DFT results

When NiAs-type CrSe (P63/mmc) is calculated with DFT (r2SCAN), the net magnetization is 2.00 μ_B/atom.
We ran DFT (r2SCAN) on MgZrF6 (R-3) and found that its net magnetization is 0.00 μ_B/atom.
We ran DFT (PBE) on Li2SnO3 (C2/m) and found that its net magnetization is 0.00 μ_B/atom.
We ran hybrid DFT (HSE06) on SbPO4 (P21/m) and found that its calculated electronic band gap is 5.56 eV.
When HfFeP (P-62m) (no spin) is calculated with DFT (r2SCAN), the density ρ is 10.91 g cm⁻³, the cohesive energy (E_coh) is 5.67 eV/atom and the N(E_F) is 0.705 per eV per atom.
We ran r2SCAN+U on LiFeBO3 (P63/m) and found that its density ρ is 3.43 g cm⁻³ and its energy relative to competing phases is 67 meV/atom.
We ran derived from G0W0 with the Bethe-Salpeter equation (from r2SCAN) on Y(BH4)Br2 (C2/c) and found that its calculated optical bandgap mismatch relative to a target of 4.4 eV is 0.73 eV.
We ran hybrid DFT (HSE06) on LuAcO3 (Imma) and found that its calculated E_g (direct) is 5.06 eV, its density ρ is 9.72 g cm⁻³ and its energy relative to competing phases is 21 meV/atom.
When ZnS2 (P-421m) is calculated with r2SCAN+rVV10, the net magnetization is 0.00 μ_B/atom.
We ran DFT (r2SCAN) on KPt4BAs2 (P4/mmm) (no spin) and found that its cell volume per atom is 18.8 A^3/atom.
When LiY2S2F3 (P4mm) is calculated with DFT (r2SCAN), the calculated E_g (direct) is 1.33 eV.
We ran DFT (r2SCAN) on NaMgNbO4 (C2) and found that its formation energy from the elements is -2.72 eV/atom.
We ran r2SCAN+U on CoVO3 (Pnma) and found that its net magnetization is 0.00 μ_B/atom.
We ran r2SCAN+rVV10 on NaGdCl4 (P-1) and found that its density ρ is 3.59 g cm⁻³, its energy relative to competing phases is 8 meV/atom and its cohesive energy (E_coh) is 4.28 eV/atom.
When NaTl2InF6 (Fm-3m) is calculated with PBE0, the net magnetization is 0.00 μ_B/atom.
We ran r2SCAN+D4 on SbSBr3Cl6 (R-3m) and found that its net magnetization is 0.00 μ_B/atom.
We ran DFT (PBE) on Sr4Bi3 (I-43d) and found that its density ρ is 6.09 g cm⁻³, its energy relative to competing phases is -7 meV/atom, its cohesive energy (E_coh) is 2.90 eV/atom and its N(E_F) is 0.85 per eV per atom.
When Y3RuAl3Si2 (P-62m) is calculated with DFT (r2SCAN), the density ρ is 4.80 g cm⁻³, the cohesive energy (E_coh) is 5.12 eV/atom and the N(E_F) is 0.307 per eV per atom.
We ran r2SCAN+rVV10 on RbCu2I3 (Cmcm) and found that its density ρ is 4.96 g cm⁻³, its energy relative to competing phases is 6 meV/atom and its cohesive energy (E_coh) is 2.93 eV/atom.
We ran DFT (r2SCAN) on Hf8MnPd3 (P4/mmm) (remark: the magnetic order is undecided) and found that its net magnetization is 0.00 μ_B/atom.
We ran DFT (r2SCAN) on NbReSi4 (Cmmm) and found that its density ρ is 7.96 g cm⁻³, its cohesive energy (E_coh) is 5.86 eV/atom and its N(E_F) is 0.09 per eV per atom.
When Cu3(AsO4)2 (P-1) is calculated with DFT (r2SCAN), the density ρ is 5.04 g cm⁻³, the energy relative to competing phases is -19 meV/atom and the cohesive energy (E_coh) is 4.17 eV/atom. Experimentally, Cu3(AsO4)2 (monoclinic, P21/c) has a density of 5.16 g/cm³.
When BaFeAlSe4 (P1) is calculated with r2SCAN+rVV10, the density ρ is 4.52 g cm⁻³, the energy relative to competing phases is 29 meV/atom and the cohesive energy (E_coh) is 4.34 eV/atom.
When RbTlAlF5 (P-6m2) is calculated with DFT (r2SCAN), the net magnetization is 0.00 μ_B/atom.